At the Boltzmann equation in r2SCAN+rVV10 level, TaBr4Cl (P-1) (remark: relaxed again to an a axis 12% shorter than its try's) shows a relative coherence contribution to the lattice thermal conductivity at room temperature (BTE, r2SCAN) of 17.83 % and a mean phonon Γ/ω at room temperature (r2SCAN BTE) of 4.12 %. At the Boltzmann equation in r2SCAN level, tetragonal MgAg$_{2}$GeSe$_{4}$ (I$\bar{4}$, #82) shows a relative coherence contribution to the lattice thermal conductivity at room temperature (BTE, r2SCAN) of 25.29 %, a lattice thermal conductivity anisotropy ratio κ$_{max}$/κ$_{min}$ at room temperature (BTE, r2SCAN) of 1.19, a minimum principal component of κ$_{ph}$(300 K) from the BTE at the r²SCAN level of 0.45 W m⁻¹ K⁻¹, a mean phonon Γ/ω at room temperature (r2SCAN BTE) of 6.05 % and a lattice thermal conductivity (κ$_{xx}$ + κ$_{yy}$ + κ$_{zz}$)/3 at room temperature (r2SCAN, BTE) of 0.51 W m⁻¹ K⁻¹. At the Boltzmann equation in r2SCAN+rVV10 level, orthorhombic ZnMgS$_{2}$ (Pmn2$_{1}$, #31) shows a relative coherence contribution to the lattice thermal conductivity at room temperature (BTE, r2SCAN) of 1.00 %, a lattice thermal conductivity anisotropy ratio κ$_{max}$/κ$_{min}$ at room temperature (BTE, r2SCAN) of 1.39, a minimum principal component of κ$_{ph}$(300 K) from the BTE at the r²SCAN level of 12.55 W m⁻¹ K⁻¹, a mean phonon Γ/ω at room temperature (r2SCAN BTE) of 1.10 % and a r²SCAN+rVV10 κ$_{l}$,avg at room temperature of 15.0 W m⁻¹ K⁻¹. At the Boltzmann equation in r2SCAN level, monoclinic Ta$_{3}$InO$_{9}$ (P2$_{1}$/m, #11) shows a relative coherence contribution to the lattice thermal conductivity at room temperature (BTE, r2SCAN) of 26.98 %, a lattice thermal conductivity anisotropy ratio κ$_{max}$/κ$_{min}$ at room temperature (BTE, r2SCAN) of 2.12, a lattice thermal conductivity along the least conductive direction at room temperature (r2SCAN) of 1.88 W m⁻¹ K⁻¹, a mean phonon Γ/ω at room temperature (r2SCAN BTE) of 3.67 % and a lattice thermal conductivity (κ$_{xx}$ + κ$_{yy}$ + κ$_{zz}$)/3 at room temperature (r2SCAN, BTE) of 2.79 W m⁻¹ K⁻¹.